Simulation summary

At the r²SCAN level, Sr2PtGa4Ge3 in P-4m2 shows a ⟨q_Bader⟩(Sr) of 1.42 e, a ⟨q_Bader⟩(Pt) of -1.30 e, a ⟨q_Bader⟩(Ga) of 0.12 e and a ⟨q_Bader⟩(Ge) of -0.67 e.